The (010) surface of HfSnO4 [P2/c] was studied in RPBE, where its adsorption energy of H by RPBE equals -0.54 eV. The (110) facet of KAlTe₂ [I4/mcm] was studied in the study of adsorption in HSE06 (starting from r2SCAN's structures) (remark: at this coverage), where its adsorption energy of H by HSE06 equals 1.51 eV. Within r2SCAN, antiperovskite Mn₃InN [Pm3̄m] is found to have a shear modulus of 63 GPa and a Young's modulus of 156 GPa. Sr₂SiS₄ [P2₁/m] was studied in r2SCAN+rVV10, where its volume equals 24.1 Å³/atom. The (11-1) surface of AgAlTeS [Cc] was studied in r2SCAN+rVV10, where its surface energy equals 0.54 J/m2. The (101̄1) facet of 2H-Ag was studied in r2SCAN, where its work function equals 4.24 eV. Experiment gives Ag (Fm-3m) a work function of 4.52 eV. La₄GeAsTe₂ [P2/m] was studied in r2SCAN+rVV10, where its net moment equals 0.00 μB/atom. The (110) surface of D03 Fe3Ga [Fm-3m] was studied in r2SCAN, where its adsorption energy of O by r2SCAN equals -1.07 eV, its adsorption energy of N by r2SCAN equals -1.07 eV and its adsorption energy of N less that of O by r2SCAN equals 0.00 eV. The (110) facet of HfNbN₂ [P4/mmm] was studied in r2SCAN, where its surface energy equals 1.41 J/m2. The (110) facet of Co₂FeO₄ [Imma] was studied in r2SCAN, where its ionization energy equals 4.60 eV. Within r2SCAN, Cs₂SnSb₂S₆ [P3̄] is found to have a density of 4.01 g/cm³, an energy above competing phases of -4 meV/atom and a cohesive energy of 3.27 eV/atom. Pd13B2 [P-1] was studied in the RPA on formation and cohesion (on r2SCAN's orbitals), where its formation energy by the RPA equals -0.16 eV per atom and its cohesive energy by the RPA equals 4.01 eV per atom.